Si: silicon with 1 Cu and 1 Li added, in charge state +1, structure 27a5d6 by PBEsol => energy change from the start -2.38 eV